We ran transition-state theory on r2SCAN+rVV10 with PBEsol's prefactor on a lone Ru adatom at a B step of Ru(0001) whose edge carries Si in every third site, the step having a triangular microfacet (remark: this method missed its lab check on barriers; the program warned about an electronic state; functionals disagree on its spin; the slab's magnetism may be an artefact; the added element's arrangement is assumed) and found that its rate per path of hopping along the step's foot (25 °C) is 1.5 s⁻¹, its rate per path of hopping along the step's foot (100 °C) is 400 s⁻¹, its rate per path of hopping along the step's foot (250 °C) is 230000 s⁻¹ and its rate per path of hopping along the step's foot (400 °C) is 7.6e+06 s⁻¹.
We ran transition-state theory on PBEsol with r2SCAN+rVV10's prefactor on one Mg adatom at the A step of Ir(111), the step with a square microfacet (remark: the same calculation in r2SCAN+rVV10 missed its lab check on barriers) and found that its rate per path of hopping along the step's foot (25 °C) is 480000 s⁻¹, its rate per path of hopping along the step's foot (100 °C) is 1.3e+07 s⁻¹, its rate per path of hopping along the step's foot (250 °C) is 5.3e+08 s⁻¹ and its rate per path of hopping along the step's foot (400 °C) is 4.2e+09 s⁻¹.
We ran transition-state theory on r2SCAN+rVV10 with PBEsol's prefactor on a lone Sb adatom at a step of Ta(110) whose edge runs along a close-packed row (remark: this method missed its lab check on barriers; the slab's magnetism may be an artefact) and found that its rate per path of hopping along the step's foot (25 °C) is 24 s⁻¹, its rate per path of hopping along the step's foot (100 °C) is 3900 s⁻¹, its rate per path of hopping along the step's foot (250 °C) is 1.3e+06 s⁻¹ and its rate per path of hopping along the step's foot (400 °C) is 3.2e+07 s⁻¹.
When Zr/Pd(111) (single adatom, B step, triangular microfacet) is calculated with transition-state theory on RPBE with PBEsol's prefactor (remark: the same calculation in r2SCAN+rVV10 missed its lab check on barriers; the search for paths was incomplete; the adatom is metastable, as it's lower once it enters or rearranges the surface; a saddle lies slightly off the traced path; the slab's magnetism may be an artefact), the rate per path of hopping along the step's foot (25 °C) is 2.3e+07 s⁻¹, the rate per path of hopping along the step's foot (100 °C) is 2.3e+08 s⁻¹, the rate per path of hopping along the step's foot (250 °C) is 3.1e+09 s⁻¹ and the rate per path of hopping along the step's foot (400 °C) is 1.3e+10 s⁻¹.
When one Sn adatom at the A step of Re(0001), the step with a square microfacet is calculated with transition-state theory on PBEsol with r2SCAN+rVV10's prefactor (remark: the same calculation in r2SCAN+rVV10 missed its lab check on barriers), the rate per path of hopping along the step's foot (25 °C) is 410 s⁻¹, the rate per path of hopping along the step's foot (100 °C) is 39000 s⁻¹, the rate per path of hopping along the step's foot (250 °C) is 6.8e+06 s⁻¹ and the rate per path of hopping along the step's foot (400 °C) is 1.2e+08 s⁻¹.
We ran transition-state theory on r2SCAN+rVV10 with PBEsol's prefactor on one Bi adatom at the A step of Hf(0001), the step with a square microfacet (remark: this method missed its lab check on barriers; the program warned about an electronic state; the slab's magnetism may be an artefact) and found that its rate per path of hopping along the step's foot (25 °C) is 1.7e+08 s⁻¹, its rate per path of hopping along the step's foot (100 °C) is 9.8e+08 s⁻¹, its rate per path of hopping along the step's foot (250 °C) is 7.3e+09 s⁻¹ and its rate per path of hopping along the step's foot (400 °C) is 2.2e+10 s⁻¹.
We ran transition-state theory on r2SCAN+rVV10 with RPBE's prefactor on a lone Fe adatom at a step of Ni(100) whose edge runs along a close-packed row (remark: this method missed its lab check on barriers) and found that its rate per path of hopping along the step's foot (25 °C) is 51000 s⁻¹, its rate per path of hopping along the step's foot (100 °C) is 2e+06 s⁻¹, its rate per path of hopping along the step's foot (250 °C) is 1.3e+08 s⁻¹ and its rate per path of hopping along the step's foot (400 °C) is 1.3e+09 s⁻¹.
We ran transition-state theory on RPBE on one Sn adatom at the A step of Co(0001), the step with a square microfacet (remark: the same calculation in r2SCAN+rVV10 missed its lab check on barriers) and found that its rate per path of hopping along the step's foot (25 °C) is 3.1e+08 s⁻¹, its rate per path of hopping along the step's foot (100 °C) is 1.7e+09 s⁻¹, its rate per path of hopping along the step's foot (250 °C) is 1.3e+10 s⁻¹ and its rate per path of hopping along the step's foot (400 °C) is 3.8e+10 s⁻¹.
When Au/Ti(0001) (single adatom, B step, triangular microfacet) is calculated with transition-state theory on PBEsol (remark: the same calculation in r2SCAN+rVV10 missed its lab check on barriers), the rate per path of hopping along the step's foot (25 °C) is 7e+08 s⁻¹, the rate per path of hopping along the step's foot (100 °C) is 3e+09 s⁻¹, the rate per path of hopping along the step's foot (250 °C) is 1.6e+10 s⁻¹ and the rate per path of hopping along the step's foot (400 °C) is 4e+10 s⁻¹.
We ran transition-state theory on RPBE with PBEsol's prefactor on one Zr adatom at the A step of Pt(111), the step with a square microfacet (remark: the same calculation in r2SCAN+rVV10 missed its lab check on barriers; the adatom is metastable, as it's lower once it enters or rearranges the surface) and found that its rate per path of hopping along the step's foot (25 °C) is 6.3 s⁻¹, its rate per path of hopping along the step's foot (100 °C) is 1500 s⁻¹, its rate per path of hopping along the step's foot (250 °C) is 760000 s⁻¹ and its rate per path of hopping along the step's foot (400 °C) is 2.4e+07 s⁻¹.
When a lone Bi adatom at a step of Au(100) whose edge runs along a close-packed row is calculated with transition-state theory on r2SCAN+rVV10 (remark: this method missed its lab check on barriers), the rate per path of hopping along the step's foot (25 °C) is 400000 s⁻¹, the rate per path of hopping along the step's foot (100 °C) is 8.8e+06 s⁻¹, the rate per path of hopping along the step's foot (250 °C) is 3e+08 s⁻¹ and the rate per path of hopping along the step's foot (400 °C) is 2.1e+09 s⁻¹.
When a single Sb adatom at a close-packed step of Rh(100) is calculated with transition-state theory on PBEsol (remark: the same calculation in r2SCAN+rVV10 missed its lab check on barriers), the rate per path of hopping along the step's foot (25 °C) is 130 s⁻¹, the rate per path of hopping along the step's foot (100 °C) is 16000 s⁻¹, the rate per path of hopping along the step's foot (250 °C) is 3.8e+06 s⁻¹ and the rate per path of hopping along the step's foot (400 °C) is 7.9e+07 s⁻¹.
We ran transition-state theory on r2SCAN+rVV10 on a single Au adatom at a B step (with a triangular microfacet) of Mg(0001) (remark: this method missed its lab check on barriers; the adatom is metastable, as it's lower once it enters or rearranges the surface) and found that its rate per path of hopping along the step's foot (25 °C) is 3.1e+06 s⁻¹, its rate per path of hopping along the step's foot (100 °C) is 4.2e+07 s⁻¹, its rate per path of hopping along the step's foot (250 °C) is 8.4e+08 s⁻¹ and its rate per path of hopping along the step's foot (400 °C) is 4.4e+09 s⁻¹.
When Pt/Zr(0001) (single adatom, B step, triangular microfacet) is calculated with transition-state theory on r2SCAN+rVV10 with PBEsol's prefactor (remark: this method missed its lab check on barriers; the slab's magnetism may be an artefact), the rate per path of hopping along the step's foot (25 °C) is 1.8e+09 s⁻¹, the rate per path of hopping along the step's foot (100 °C) is 6.8e+09 s⁻¹ and the rate per path of hopping along the step's foot (250 °C) is 3.1e+10 s⁻¹.
When a single Ag adatom at an A step (with a square microfacet) of Al(111) is calculated with transition-state theory on r2SCAN+rVV10 (remark: this method missed its lab check on barriers), the rate per path of hopping along the step's foot (25 °C) is 1.3e+06 s⁻¹, the rate per path of hopping along the step's foot (100 °C) is 2.5e+07 s⁻¹, the rate per path of hopping along the step's foot (250 °C) is 7.1e+08 s⁻¹ and the rate per path of hopping along the step's foot (400 °C) is 4.5e+09 s⁻¹.
We ran transition-state theory on RPBE with r2SCAN+rVV10's prefactor on Pd/Cu(111) (single adatom, B step, triangular microfacet) (remark: the same calculation in r2SCAN+rVV10 missed its lab check on barriers) and found that its rate per path of hopping along the step's foot (25 °C) is 2.8e+06 s⁻¹, its rate per path of hopping along the step's foot (100 °C) is 4.2e+07 s⁻¹, its rate per path of hopping along the step's foot (250 °C) is 9.2e+08 s⁻¹ and its rate per path of hopping along the step's foot (400 °C) is 5.1e+09 s⁻¹.
We ran transition-state theory on RPBE with r2SCAN+rVV10's prefactor on a lone Sb adatom at a step of Ag(100) whose edge runs along a close-packed row (remark: the same calculation in r2SCAN+rVV10 missed its lab check on barriers) and found that its rate per path of hopping along the step's foot (25 °C) is 3.4e+06 s⁻¹, its rate per path of hopping along the step's foot (100 °C) is 5.1e+07 s⁻¹, its rate per path of hopping along the step's foot (250 °C) is 1.1e+09 s⁻¹ and its rate per path of hopping along the step's foot (400 °C) is 6.2e+09 s⁻¹.